crystal & space group & theory & D$_{calc}$ [g/cm³] & energy above the convex hull of competing phases [meV/atom] & cohesive energy (E$_{coh}$) [eV/atom] & measured \\
\hline
tetragonal CuKO & I4$_{1}$/amd, No. 141 & r2SCAN meta-GGA & 3.05 & 88 & 3.53 & CuKO (KAgO type, I-4m2): density = 3.27 g/cm³ (directly measured density) \\